First-principles data

Formula; Space group; Theory; Hole effective mass at 17° from the c axis [m_0]; Hole effective mass at 23° from the normal to the bc plane [m_0]; Effective mass of holes at 20° to the ac-plane normal [m_0]
triclinic C14H11CdClN4S; P-1; r2SCAN+rVV10; 4.2; 7.8; 12